First-principles data

- gas-phase reaction Hf(CH3)2Cp2 → Hf(CH3)2Cp + Cp: a collision-limit estimate on PBE0-D3(BJ) with Lindemann falloff (remark: not checked against measurements) log10 of the upper limit to the rate constant in s⁻¹ at 300 °C in 100 Pa of N2 -16.6
- gas-phase reaction HCOOH → COOH + H: a collision-limit estimate on ωB97M(2)//PBE0-D3(BJ) with Lindemann falloff (remark: not checked against measurements) log10 of the upper limit to the rate constant in s⁻¹ at 300 °C in 100 Pa of N2 -23.6
- gas-phase reaction cyclo[C(CH2CH3)CH2CH2CH2CH] → cyclo[C(CH2)CH2CH2CH2CH] + CH3: a collision-limit estimate on CCSD(T)//PBE0-D3(BJ) with Lindemann falloff (remark: not checked against measurements) log10 of the upper limit to the rate constant in s⁻¹ at 300 °C in 100 Pa of N2 -9.6
- the gas-phase reaction CH3C(CH2)NH2 → CH3C(CH2)NH + H: a collision-limit estimate on r²SCAN-D4//PBE0-D3(BJ) with Lindemann falloff (remark: not checked against measurements) log10 of the upper limit to the rate constant in s⁻¹ at 300 °C in 100 Pa of N2 -15.7
- gas-phase reaction Al(EtCp)Cl2 → Al(CH3)Cl2 + cyclo[C(CH2)CHCHCHCH]: transition-state theory on PBE0-D3(BJ) with Lindemann falloff (remark: the same calculation in ωB97M-V missed its lab check on main-group rates; a bond opens before this saddle, over an unknown barrier) log10 of the upper limit to the rate constant in s⁻¹ at 300 °C in 100 Pa of N2 -5.9
- gas-phase reaction SiCl3N(C(CH3)(NCH(CH3)2))(CH(CH3)2) → SiCl3N(C(CH3)(NCH(CH3)2))(CHCH3) + CH3: a collision-limit estimate on ωB97M-V//PBE0-D3(BJ) with Lindemann falloff (remark: not checked against measurements) log10 of the upper limit to the rate constant in s⁻¹ at 300 °C in 100 Pa of N2 -9.6
- the gas-phase reaction BH2I → BHI + H: a collision-limit estimate on ωB97M-V//PBE0-D3(BJ) with Lindemann falloff (remark: not checked against measurements) log10 of the upper limit to the rate constant in s⁻¹ at 300 °C in 100 Pa of N2 -27.8
- the gas-phase reaction Co(acac)2 → Co(acac) + acac, acac: acetylacetonate: a collision-limit estimate on ωB97M-V//PBE0-D3(BJ) with Lindemann falloff (remark: not checked against measurements) log10 of the upper limit to the rate constant in s⁻¹ at 300 °C in 100 Pa of N2 -19.2